Calculated properties

We ran LDA on CoAg2Al (P3m1) (no spin) and found that its average volume per atom is 14.1 Å³ per atom.
We ran PBEsol on Y2ScAlO6 (P4/mmm) and found that its theoretical smallest valence-to-conduction band gap at the same k-point is 2.559 eV.
We ran PET-OMAD-S (machine-learned potential) on Nb4N5 (I4/m) and found that its formation energy is -1.25 eV per atom.
We ran PBE on Ge3Si3N8 (C2) (+1% uniaxial strain along [100]) (remark: doubtful) and found that its harmonic mean of the directional hole effective masses is 1.458 m_0.
We ran RPBE on zinc-blende AlAs (F-43m) (-1.5% uniaxial strain along [111]) and found that its theoretical smallest valence-to-conduction band gap at the same k-point is 1.974 eV. Experimentally, unstrained AlAs (F-43m) has a smallest direct gap of 3.02 eV (298 K, at zone centre).
When TiHf2VO8 (Pmmm) is calculated with PET-OMat-S (machine-learned potential) (remark: without LO-TO splitting), the ω_max(Γ) is 782 cm^-1.
We ran PBE on InF3 (Pm-3m) (-3% biaxial strain in the (110) plane, other dimensions held) and found that its min. optical phonon freq. at Γ (imag. as negative) is 51.32 cm^-1.
When LaThRu6B4 (P6/mmm) (-3% biaxial strain in the (10-10) plane) is calculated with PBEsol, the N(E) within ~0.4 eV of EF is 0.695 states/eV per atom, the strain energy Es is 31.78 meV per atom and the average in-plane stress (σxx + σyy)/2 (tensile > 0) is -13.21 GPa.